First-principles data

xifengite (Fe5Si3), (11-22)-oriented surface by r2SCAN → E_surf 1.92 J/m2
Cu4Ti3O8 in R-3m, (10-11)-oriented surface by r2SCAN (remark: may be polar) → E_surf 0.92 J/m2